KMgVO4 in No. 63 was studied in PBEsol, where its formation energy per atom equals -2.47 eV per atom.
Within r²SCAN+rVV10, CuZn2Al6 in P-62m is found to have a volume of 15.0 Å³ per atom.
KGaSnS4 in No. 82 (-1.5% (001) biaxial strain) was studied in PBEsol, where its static ε_r equals 7.9.
Within N12, Ba4SeTe3 in No. 65 (-1.6% (001) biaxial strain) is found to have an average ε_∞ of 5.842 and an isotropically averaged refractive index n(λ → ∞) of 2.417.
Within LDA, Ga3AlP2As2 in No. 25 (at a pressure of 0.5 GPa) is found to have a volume of 20.8 Å³ per atom.
Within PET-MAD-S 1.6 (machine-learned potential), CsCd4Bi3 in No. 123 is found to have a volume of 34.0 Å³ per atom.
fluorite-type AuIn2 (-0.5% (110) biaxial strain) was studied in r²SCAN-L, where its N(E) within ~0.2 eV of E_F equals 0.355 states/eV per atom, its average Fermi velocity equals 11.51 10⁵ m/s, its energy difference ΔE with respect to the unstrained lattice equals 0.129 meV atom⁻¹ and its average in-plane stress (tensile positive) equals -0.164 GPa.
Pt3Ni2In in No. 123 (lattice parameters set to Pt3Ni2Au values) was studied in PBEsol+SOC, where its N(E) within ~0.2 eV of E_F equals 1.127 states/eV per atom, its maximum atom-resolved spin moment equals 0.561 μ_B and its maximum absolute local orbital moment equals 0.073 μ_B.
SnPb2CGe2 in No. 119 (shear strain of +3.6% between the [001] and [110] directions) was studied in r2SCAN, where its average nearest-neighbor distance equals 2.512 angstrom, its min. C–1NN distance equals 2.412 angstrom and its longest C–X distance (X = first-shell neighbor) equals 2.431 angstrom.
VCr3 in Immm was studied in r²SCAN+rVV10, where its N(E) within ~0.4 eV of E_F equals 0.573 states/eV per atom.
Au7Cu in No. 225 was studied in rev-vdW-DF2, where its N(E) within ~0.2 eV of E_F equals 0.315 states/eV per atom.
Within MACE-MPA-0 (machine-learned potential), Sc2SeTe in No. 194 is found to have a volume of 23.2 Å³ per atom.
Within HLE16, CaSb2SnO6 in No. 146 is found to have an average ε_∞ of 3.677, an isotropically averaged refractive index n(λ → ∞) of 1.918 and a refractive index difference n_e − n_o of -0.079.
V5Ge in No. 65 was studied in PET-OMat-S (machine-learned potential), where its Voigt–Reuss–Hill shear modulus equals 56.83 GPa, its aggregate Young's modulus Y (VRH) equals 154.0 GPa, its Voigt-Reuss-Hill Poisson ratio ν_VRH equals 0.355, its polycrystalline P-wave velocity equals 6.143 km/s, its transverse elastic wave velocity in the polycrystal equals 2.915 km/s and its Debye temperature from elastic constants equals 409.6 K.
Within RPA@r²SCAN, TiRhCu in No. 107 is found to have a formation energy per atom of -0.48 eV per atom.
AlPOTeSe2 in No. 1 was studied in TM, where its volume equals 24.7 Å³ per atom.
Sc2InAl3N6 in No. 164 (-0.8% (0001) biaxial strain) was studied in r2SCAN, where its out-of-plane strain normal to (0001) equals 0.275 %.
BaSn2S3 in I4/mmm was studied in HSE06, where its calculated band-gap energy equals 0.79 eV.
Within PET-OMat-S+D3(BJ) (machine-learned potential), PtSeSO8 in No. 8 (+1.6% (010) biaxial strain) (remark: without LO-TO splitting) is found to have an ω_max(Γ) of 1265 cm^-1.
ZnAlBS4 in No. 82 was studied in SevenNet-0 (machine-learned potential) (remark: without LO-TO splitting), where its ω_max(Γ) equals 604 cm^-1.
Within mBJ, Sr6SnO8 in No. 225 is found to have a harmonic average of the effective mass of holes over crystal directions of 1.462 mₑ.
InGaO3 in No. 36 (+1.5% strain along the [100] axis, no transverse cell relaxation) was studied in MACE-MPA-0+D3(BJ) (machine-learned potential), where its energy difference ΔE with respect to the unstrained lattice equals 1.963 meV atom⁻¹ and its uniaxial stress (+ tensile, − compressive) equals 3.247 GPa.
PbWO3 in No. 221 was studied in RPA@r²SCAN, where its formation energy per atom equals -1.60 eV per atom.
Within PBEsol, beta-MgAgSb (+2.25% (100) biaxial strain) (remark: without LO-TO splitting) is found to have an ω_max(Γ) of 195 cm^-1.
Within rVV10, HfVTi2S8 in No. 156 (lattice parameters set to HfZrTi2S8 values) is found to have a maximum atom-resolved spin moment of 1.155 μ_B.
ScY2N3 in No. 71 was studied in HSE06, where its calculated E_g (direct) equals 1.570 eV and its harmonic average of the effective mass of holes over crystal directions equals 0.360 mₑ.
Within HSE06, BaGaAlSe4 in No. 125 (-1.5% (001) biaxial strain) is found to have a lowest zone-centre optic mode frequency (negative when imaginary) of 34.82 cm^-1.
Within EAM (force field), MoSi2-type Au2Al in I4/mmm (+1% biaxial strain in the (110) plane) is found to have an energy difference ΔE with respect to the unstrained lattice of 1.826 meV atom⁻¹ and an average in-plane stress (tensile positive) of 1.638 GPa.
Pb3HgSeTe3 in Amm2 was studied in LDA, where its lowest zone-centre optic mode frequency (negative when imaginary) equals 25.50 cm^-1.
NbAu2Ag in No. 123 was studied in r2SCAN, where its ρλ figure of merit for basal-plane transport equals 7.563 10⁻¹⁶ Ω m² and its ρ_0λ along c equals 13.80 10⁻¹⁶ Ω m².
YZrSn in No. 129 was studied in PBEsol, where its N(E) within ~0.2 eV of E_F equals 0.873 states/eV per atom, its Voigt–Reuss–Hill shear modulus equals 33.73 GPa, its aggregate Young's modulus Y (VRH) equals 88.65 GPa, its single-crystal elastic constant C11 equals 104.3 GPa, its single-crystal elastic constant C12 equals 77.34 GPa and its single-crystal elastic constant C13 equals 47.82 GPa.
Cu2As in Fm-3m (on the lattice of Rh2As) was studied in HSE12 (remark: without LO-TO splitting), where its ω_max(Γ) equals 212 cm^-1.